DFT results

Compound & Space group & System & Functional & Remark & Relative energy (above r2SCAN's most stable site, which has F next to 1 Si and 1 Ir, host Si displaced off the lattice sites; without zero-point energy) [eV] \\
\hline
orthorhombic IrSi & Pnma, no. 62 & F at an interstitial site (F$_{i}$), competing low-energy geometry, F–Si coordination number 1, d(F–nearest ideal Si site) = 1.07 Å & r2SCAN+rVV10 on rescaled r2SCAN geometries & not checked against measurements & 0.06 \\